First-principles data

Calculations on neutral Mo_Te (site 4 of 4) in TiMo3Te8 (Pmm2) (24-site supercell) with MS-B86bl yield a density of states within about 0.4 eV of the Fermi level of 0.551 states/eV per atom.
With PBEsol, we obtain for Mg5Zr2Ta2 (Immm) a density of states within about 0.4 eV of the Fermi level of 0.674 states/eV per atom, a shear modulus (Hill average) of 41.05 GPa, a Young's modulus (Hill average) of 102.2 GPa, a highest zone-centre vibration of the computed cell of 259.6 cm⁻¹, an energy of mixing from Mg5Zr4 and Mg5Ta4 in the I4/mmm structure of 21.29 meV/atom and a Poisson's ratio (Hill average) of 0.245.
With TM, we obtain for neutral V_Al in MgZr2Al (P4/mmm) (36-site supercell) a density of states within about 0.4 eV of the Fermi level of 0.875 states/eV per atom.
With OFR2, we obtain for Nb substituting for Co in C15 TaCo2 (Fd-3m) (1 in 16) a density of states within about 0.4 eV of the Fermi level of 1.386 states/eV per atom, a spin polarisation near the Fermi level of -13.95 %, a net spin moment of the cell of 6.493 μB and a largest spin moment on one atom of 0.773 μB.
With r²SCAN, we obtain for LuPd2Au2 (C2/m) a density of states within about 0.4 eV of the Fermi level of 0.420 states/eV per atom and an energy of mixing from LuPd4 and LuAu4 in the I4/m structure of -34.16 meV/atom.
With r²SCAN, we obtain for Si_Bi in In3Bi3Se8 (R-3m) (sublattice concentration 1/6) a density of states within about 0.4 eV of the Fermi level of 0.213 states/eV per atom.
With vdW-DF-C09, we obtain for neutral V_Ti in BaTiRhP2 (I-4m2) (25-site supercell) a density of states within about 0.4 eV of the Fermi level of 0.586 states/eV per atom.
With HSEsol, we obtain for Ga_Au in Au2Cu (I4/mmm) (sublattice concentration 1/18) a density of states within about 0.4 eV of the Fermi level of 0.244 states/eV per atom.
With AM05, we obtain for Sn substituting for In (site 2 of 3) in PtIn5 (Fmmm) (1 in 20) a density of states within about 0.4 eV of the Fermi level of 0.281 states/eV per atom.
Calculations on S_P in BaMnP (P4/nmm) (sublattice concentration 1/8) with BEEF-vdW yield a density of states within about 0.4 eV of the Fermi level of 0.730 states/eV per atom, a spin polarisation near the Fermi level of -21.48 %, a net spin moment of the cell of 11.4 μB and a largest spin moment on one atom of 1.567 μB.
With LDA, we obtain for CaAg2SnGe (Cmcm) a density of states within about 0.4 eV of the Fermi level of 0.356 states/eV per atom.
Calculations on NaPb4B3N6 (Im-3m) with HSE06 yield a density of states within about 0.4 eV of the Fermi level of 0.051 states/eV per atom, a shear modulus (Hill average) of 39.15 GPa, a Young's modulus (Hill average) of 101.1 GPa, an elastic constant C11 of 135.9 GPa, an elastic constant C12 of 53.04 GPa and an elastic constant C44 of 37.71 GPa.
With PBEsol, we obtain for neutral C_N (site 1 of 5) in Ta5VCN5 (P3m1) (48-site supercell) a density of states within about 0.4 eV of the Fermi level of 0.346 states/eV per atom.
With PBEsol, we obtain for Cu substituting for Ag in La6AgGa (C2/m) (1 in 4) a density of states within about 0.4 eV of the Fermi level of 1.206 states/eV per atom.
Calculations on Ge_Si in CoAl6Si2 (P31m) (sublattice concentration 1/12) with BLYP yield a density of states within about 0.4 eV of the Fermi level of 0.256 states/eV per atom.
Calculations on ScCu3Ga2 (P63/mmc) with r²SCAN yield a density of states within about 0.4 eV of the Fermi level of 0.335 states/eV per atom.